Simulation summary

Rb2KCmF6 (P2_1/c, #14) was studied in r2SCAN, where its total magnetic moment equals 7 μB per formula unit and its J_s equals 0.39 T. Within r2SCAN, CmFe2AsN (Cmcm) is found to have a total magnetic moment of 6.8 μB per formula unit, a J_s of 1.09 T and a spin polarization at E_F of -20 %. Within r2SCAN+rVV10, FrCmTe2 (P6_3/mmc, #194) is found to have a total magnetic moment of 0.00 μB per formula unit. Within r2SCAN, LiCmOSe (P4/nmm, #129) is found to have a total magnetic moment of 0.00 μB per formula unit. Rb3CmV2O8 (P-3m1) was studied in r2SCAN, where its total magnetic moment equals 0.00 μB per formula unit. Within r2SCAN, CrCmS3 (Pnma, #62) is found to have a total magnetic moment of 0.00 μB per formula unit. Ca2CmSbO6 (Pc, #7) was studied in r2SCAN, where its total magnetic moment equals 7 μB per formula unit and its J_s equals 0.61 T. Within r2SCAN, CmAg5 (F-43m, #216) is found to have a total magnetic moment of 7.41 μB per formula unit, a J_s of 0.73 T and a spin polarization at E_F of -30 %.